Computed values

formula  symmetry  theory  remark  result
monoclinic Ca4Sn2SeS7  Pm, monoclinic  HSE06  -  E_form -1.49 eV atom⁻¹
monoclinic Mo2S3Te  Pm, monoclinic  r2SCAN+D3(BJ)  without LO-TO splitting  highest-frequency Γ mode without LO–TO splitting 441 1/cm